DFT results

compound  case  functional  remark  ratio of proton to deuteron diffusivity at 100 °C  ratio of proton to deuteron diffusivity at 200 °C  ratio of proton to deuteron diffusivity at 300 °C  ratio of proton to deuteron diffusivity at 400 °C
interstitial H in loosely packed, low-density amorphous InGaZnO4 (5.24 g/cm³)  N = 168 atoms, sample 5  r²SCAN + transition-state theory  a learned potential made the glass; not checked against measurements  4.7  3.1  2.4  2.0